DFT results

## gaseous CuCp(C2H4), name: (cyclopentadienyl)(ethylene)copper
r2SCAN-D4//ωB97X-D3(BJ) results
remark: not checked against measurements
vertical ionization energy: 7.36 eV
adiabatic ionization energy: 7.28 eV

## monoclinic HfO2 (space group P21/c), interstitial F, in the lowest form on its migration path
r2SCAN meta-GGA results
remark: not checked against measurements
lowest principal value of the elastic dipole (positive if it expands the crystal) (charge -1, Fermi level at the valence band top): 1.5 eV
middle principal value of the elastic dipole (positive if it expands the crystal) (charge -1, Fermi level at the valence band top): 4.6 eV
highest principal value of the elastic dipole (positive if it expands the crystal) (charge -1, Fermi level at the valence band top): 7.4 eV

## hydroxylated monoclinic ZrO2(-111), with 4.5 bridging OH per nm², reaction C3H9Si* + H2O → C3H10OSi + H* at a full inhibitor layer of (dimethylamino)trimethylsilane (bound by SiMe3(NMe2) + H* → SiC3H9* + C2H7N; 3.0 per nm²), 1.33 nm² cell
ωB97M-V//r2SCAN+rVV10 results
remark: r2SCAN+rVV10 missed its lab check on layers' densities and losses; a lower path may exist
activation barrier (from the adsorbed state): 1.30 eV
transition-state energy (relative to the separated reactants): 0.38 eV

## Si0.5Ge0.5(100)(2×1) with two H per dimer (one on each atom), etch step (*Si)2Si(OH)2 + H2O(g) → (*Si)Si(OH)3 + *SiH (H2O breaking the Si-Si back bond; once the site has reacted with 1 H2O), attack on the 2.36 Å bond of Si, initial distances to O, O, Si and Si of 1.64, 1.65, 2.36 and 2.36 Å respectively, 1.22 nm² slab cell
HSE06-D3(BJ)//r2SCAN+rVV10 results
remark: its k-points omit Γ, so the gap may be too wide; one random arrangement of the alloy
calculated gap of the thin slab with its surface states (before the step): 2.11 eV
highest occupied level of the slab (before the step, relative to vacuum): -5.19 eV
lowest unoccupied level of the slab (before the step, relative to vacuum): -3.08 eV
calculated gap of the thin slab with its surface states (at the transition state): 1.77 eV
calculated gap of the thin slab with its surface states (with the products adsorbed): 2.20 eV

## H* on Ru(0001) with 3.9 pre-adsorbed C2H5* per nm², surface cell area 1.02 nm²
r2SCAN+rVV10//rev-vdW-DF2 results
remark: the same calculation in rev-vdW-DF2 missed its lab check on clean surfaces
formation energy (against H2(g)): -0.58 eV
change in adsorption energy from the clean surface (positive if weaker): 0.15 eV

## diamond (C), Sc(C), minimum-energy configuration at every charge state
HSE06 hybrid DFT results
remark: the spin is unsure
relaxation volume (charge +1, Fermi level at the valence band top): 12.6 Å³
relaxation volume (charge +1, Fermi level at the conduction band bottom): 13.5 Å³
slope of the formation energy with tensile biaxial strain in the (001) plane (charge +1, Fermi level at the valence band top, minimum over orientations): -700 meV/%
slope of the formation energy with tensile biaxial strain in the (001) plane (charge +1, Fermi level at the valence band top, maximum over orientations): -628 meV/%
slope of the formation energy with tensile strain under uniaxial stress along [110] (charge +1, Fermi level at the valence band top, minimum over orientations): -484 meV/%
slope of the formation energy with tensile strain under uniaxial stress along [110] (charge +1, Fermi level at the valence band top, maximum over orientations): -209 meV/%

## W(CH3)6/t-WSi2(112) (Si-terminated)
detailed balance with unit sticking on optB88-vdW//rev-vdW-DF2 results
remark: the same calculation in rev-vdW-DF2 missed its lab check on binding energies
log10 of the desorption rate constant in s⁻¹ (200 °C): 9.3
log10 of the desorption rate constant in s⁻¹ (300 °C): 10.5
log10 of the desorption rate constant in s⁻¹ (400 °C): 11.3

## Y2O3 (amorphous), reaction Y-O + H2O → Y-OH + H-O of one molecule with one Y-O bond, min. found across such bonds
PBE0-D3(BJ) on r2SCAN+rVV10 geometries results
remark: the same calculation in r2SCAN+rVV10 missed its lab check on reaction energies; a learned potential made the glass; the search is unsure in glasses with a metal; the attacked bond doesn't fully break
reaction energy (from the free gas and the empty glass, negative if favourable): -1.47 eV

## isolated neutral Si–Te atom pair, pair energy minus the sum of the isolated-atom energies, lowest state found
scalar-relativistic r2SCAN results
remark: not checked against measurements
interaction energy (0.6 Å apart): 806.9 eV
interaction energy (0.7 Å apart): 493.0 eV
interaction energy (0.8 Å apart): 301.2 eV
interaction energy (0.9 Å apart): 189.2 eV
interaction energy (1 Å apart): 123.2 eV
interaction energy (1.1 Å apart): 82.34 eV

## initially clean Si(100)-p(2×2) (asymmetric dimers) with 0.8 HF/nm² added, recoil ejection of H from the surface, H recoil perpendicular to and away from the surface, site 0.07 Å below the outermost atom, 1 H–Si surface bond, cell area 1.18 nm², 0 K
r2SCAN molecular dynamics results
remark: not checked against measurements
outward kinetic energy left to the H once it has escaped (estimated after a recoil of 3.666 eV): 0.09 eV
outward kinetic energy left to the H once it has escaped (estimated after a recoil of 5.162 eV): 1.63 eV

## SrAu2 (space group #74), r2SCAN-optimized geometry with lattice parameters a < b < c
r2SCAN meta-GGA results
ballistic conductance per area (across the (001) plane): 0.396 ×10¹⁵ S/m²
ballistic conductance per area (across the (100) plane): 0.412 ×10¹⁵ S/m²
ballistic conductance per area (across the (010) plane): 0.293 ×10¹⁵ S/m²
ballistic conductance per area (across the (110) plane): 0.408 ×10¹⁵ S/m²
ballistic conductance per area (across the (101) plane): 0.414 ×10¹⁵ S/m²
ballistic conductance per area (across the (011) plane): 0.356 ×10¹⁵ S/m²

## gas-phase reaction Ir(hfac)(CO)2 + H2 → IrH(CO)2 + Hhfac, hfac: hexafluoroacetylacetonato
ωB97M(2)//PBE0-D3(BJ) results
remark: not checked against measurements
reaction enthalpy at 298 K: 205.1 kJ/mol

## a-InGaZnO (In:Ga:Zn = 3:2:1), Ga atom (bonded to 5 O; 2.71 Å from the defect) at an O vacancy holding two H (charge 0; as two H on metals; the missing O was bonded to 2 In and 1 Zn; nearest metals In at 2.0 Å, Zn at 2.3 Å, In at 2.4 Å, Ga at 2.8 Å and Ga at 3.4 Å)
LAK on r2SCAN geometries results
remark: such values missed their lab check; a learned potential made the glass
quadrupole coupling C_Q of ⁷¹Ga: -25.0 MHz

## amorphous SiO2 with one added Sb atom, in charge state 0, mean value across supercells
r2SCAN+rVV10 on r2SCAN geometries results
remark: not checked against measurements; a learned potential made the glass
barrier to migrate 10 Å from its lowest site: 1.62 eV

## gas-phase reaction SnH3(NHtBu) → SnH2 + tBuNH2
r2SCAN-D4//PBE0-D3(BJ) results
remark: not checked against measurements
activation enthalpy at 298 K (one step): 172.7 kJ/mol

## gaseous BaH⁻, singlet, anion of: barium monohydride
ωB97X-D3(BJ) results
Hirshfeld charge on the Ba atom: -0.59 e
Hirshfeld charge on the H atom: -0.41 e

## gas-phase reaction SiH2(SMe2) → SiH2 + Me2S
a collision-limit estimate on ωB97M-V//PBE0-D3(BJ) results
remark: not checked against measurements
log10 of an upper bound on the high-pressure rate constant in s⁻¹ (200 °C): 5.2
log10 of an upper bound on the high-pressure rate constant in s⁻¹ (300 °C): 7.2
log10 of an upper bound on the high-pressure rate constant in s⁻¹ (400 °C): 8.6

## a Ga dangling bond (backed by three N) near the interface of HfO2 on GaN(0001), 0.7 Å into the GaN from interface 1, the Ga face, (0001), of GaN against HfO2, total charge +1, reaction: Ga-H + H on an anion → bare Ga + H2
r2SCAN + harmonic transition-state theory results
remark: one path at one site in one model; only H's modes are counted; no tunnelling; not checked against measurements
kinetic isotope effect on the forward rate, hydrogen over deuterium (at 125 °C): 3.6
kinetic isotope effect on the forward rate, hydrogen over deuterium (at 400 °C): 2.3
kinetic isotope effect on the reverse rate, hydrogen over deuterium (at 125 °C): 2.2
kinetic isotope effect on the reverse rate, hydrogen over deuterium (at 400 °C): 2.0

## La-doped wurtzite GaN with La on 33.3% of cation sites, (0001) film, -3% epitaxial strain, one Ga32La16N48 SQS supercell
r2SCAN+rVV10 results
remark: this method missed its lab check
optical permittivity perpendicular to c: 6.83
optical permittivity along c: 7.05

## gaseous SiBr(NMe2), name: bromo(dimethylamido)silicon
CCSD(T)//ωB97X-D3(BJ) results
remark: not checked against measurements
vertical ionization energy: 8.95 eV
adiabatic ionization energy: 8.48 eV
adiabatic electron affinity: 0.41 eV
anion vertical detachment energy: 1.31 eV

## adsorbed CHCHNH2 on Al/Ni-terminated NiAl(110)
rev-vdW-DF2 results
N-H bond length within the adsorbate: 1.03 Å

## isolated neutral Au–Pb atom pair, lowest-lying state found, classical elastic scattering, repulsive part of the interaction, vs. relative kinetic energy
scalar-relativistic r2SCAN results
remark: not checked against measurements
momentum-transfer cross section (at 100 eV): 6.20 Å²
momentum-transfer cross section (at 300 eV): 4.16 Å²
momentum-transfer cross section (at 1000 eV): 2.45 Å²
momentum-transfer cross section (at 3000 eV): 1.41 Å²

## a 4-layer stack of WS2 in AbA BcB AbA BcB stacking, sites lettered from the bottom, anions in capitals, in an applied vertical field D/ε0, positive upward, atoms held fixed
HSE06 on r2SCAN+rVV10 geometries results
remark: not checked against measurements
out-of-plane electronic polarizability per area over ε0 (slope of the potential step against the field): 20.18 Å

## isolated neutral Co–Bi atom pair, lowest state identified, atoms colliding head-on, vs. initial relative kinetic energy
scalar-relativistic ωB97M-V results
remark: not checked against measurements; lacks spin-orbit coupling, which matters here
distance of closest approach (at 1 eV): 1.986 Å
distance of closest approach (at 3 eV): 1.866 Å
distance of closest approach (at 10 eV): 1.663 Å
distance of closest approach (at 30 eV): 1.429 Å
distance of closest approach (at 100 eV): 1.151 Å
distance of closest approach (at 300 eV): 0.906 Å

## gas-phase dissociative electron attachment e⁻ + P2 → P⁻ + P, parent molecule: diphosphorus
PBE0-D3(BJ)//ωB97X-D3(BJ) results
remark: not checked against measurements
thermochemical threshold energy at 0 K: 4.04 eV

## Ag substituted at the Ta position in non-crystalline Ta50N32O18, arithmetic mean over sites
PBEsol on r2SCAN geometries results
remark: not checked against measurements; a learned potential made the glass; only 2 sites gave a value; sites were chosen for an easy hop of the host's atom
barrier to hop into a neighbouring Ta vacancy: 1.23 eV

## NiF2 (110) surface, reaction Ni* + 2 F* + HCl(g) → Ni vacancy + NiFCl(g) + HF(g) at a top Ni atom (originally bonded to 5 F), 1.20 nm² surface cell
ωB97M-V//r2SCAN+rVV10 results
remark: r2SCAN+rVV10 missed its lab check on which materials etch
overall reaction energy per atom removed: 5.08 eV

## gaseous bis(cyclopentadienyl)dimethylhafnium (HfCp2Me2), Hf atom (bonded to 12 C), isolated molecular species
r2SCAN+rVV10 results
shortest bond length Hf-C: 2.24 Å
longest bond length Hf-C: 2.53 Å

## surface site with coordination number 5 on α-AlF3(01-12), reaction AlI* + F* + HI(g) → AlI2* + HF(g) at a top Al atom (originally bonded to 5 F), 1.92 nm² surface cell
RPBE//r2SCAN+rVV10 results
remark: not checked against measurements; a state may be metastable
reaction energy of the ligand's uptake: 1.47 eV

## a-InGaZnO4, O atom (bonded to 1 In, 1 Ga and 2 Zn at 1.97 to 2.16 Å), defect-free quenched configuration #7
r2SCAN with semicore states results
remark: such values missed their lab check; a learned potential made the glass
quadrupole coupling C_Q of ¹⁷O: -1.92 MHz

## van der Waals stack of 5 MoS2 sheets in the order AbA, CaC, AcA, CbC, BcB, site letters run upward through the stack, cations lowercase and anions uppercase
HSE06 on r2SCAN+rVV10 geometries results
remark: not checked against measurements
valence band maximum relative to the vacuum above (at Γ): -5.793 eV
share of the valence band maximum on layer 1 from the bottom: 5 %
share of the valence band maximum on layer 2 from the bottom: 19 %
share of the valence band maximum on layer 3 from the bottom: 34 %
share of the valence band maximum on layer 4 from the bottom: 34 %
share of the valence band maximum on layer 5 from the bottom: 8 %

## β-Si3N4(0001) with 6.0 OH/nm² and 6.0 NH/nm², tetrakis(dimethylamido)hafnium adsorbed on a full inhibitor layer of (dimethylamino)trimethylsilane (bound by SiMe3(NMe2) + H* → SiC3H9* + C2H7N; 2.0 per nm²), 10 Pa gas pressure, 1.50 nm² cell
transition-state theory on ωB97M-V//r2SCAN+rVV10 results
remark: not checked against measurements; the slab has a lower form; with estimated vibrations
log10 of the equilibrium fractional coverage by the intact molecule, ignoring reactions (250 °C): -10.2